DFT results

| Compound | Case | Functional | Remark | Lower limit of log10 of the uptake rate on TiN(100) over that on SiO2 at 250 °C | Lower limit of log10 of the uptake rate on TiN(100) over that on SiO2 at 350 °C | Upper bound on log10(r_TiN(100)/r_SiO2) at 250 °C | Upper bound on log10(r_TiN(100)/r_SiO2) at 350 °C |
|---|---|---|---|---|---|---|---|
| bare TiN(100) against amorphous SiO2 terminated by 4.1 OH per nm² | initial uptake of tricarbonyl(trimethylenemethane)ruthenium after the inhibitor butylamine (100 Pa; a layer with a one-molecule gap in each cell wherever it stays), at 10 Pa precursor | transition-state theory on rev-vdW-DF2//r2SCAN+rVV10 (no better than guessing on published processes) | this method missed its lab check on sticking probabilities; first steps on ideal surfaces, not a film's selectivity; one patch of a glass that a learned potential made; the limits are for a further step that takes 1 s or no time; the reference surface relaxed to a lower form; the slab has a lower form; this approach missed its lab check on selectivity; uptake on TiN(100) is rough | -17.9 | -15.2 | -15.5 | -11.1 |